DFT results

[PET-MAD-S 1.6 (machine-learned potential)] SnGeSi (P3m1): volume = 25.9 Å^3/atom